Computed values

diamond cubic Si, complex formed by a substitutional gold impurity and a substitutional sulfur impurity, charge +1, spin 1, about C3v symmetry, nucleus: Si with 4 Si at 2.35 to 2.36 Å, 5.9 Å from the atom with the most spin, mean of 3 alike; HSE06 (remark: the ground state is unsure; the isotropic part lacks core polarization); Si-29 contact hyperfine constant -5.78 MHz; anisotropic ²⁹Si hyperfine constant b (A∥ = a + 2b) -1.38 MHz
4H-SiC, complex formed by substitutional beryllium on the silicon site and substitutional sulfur on the carbon site, 4H polytype, charge +1, spin 1/2, on the hexagonal site of Si and the quasi-cubic site of C, about C1 symmetry, nucleus: Si with 4 C at 1.87 to 1.90 Å, 1.87 Å from the atom with the most spin; DD-PBE0 on HSE06 geometries (remark: the isotropic part lacks core polarization); Si-29 contact hyperfine constant 22.5 MHz; anisotropic ²⁹Si hyperfine constant b (A∥ = a + 2b) -1.48 MHz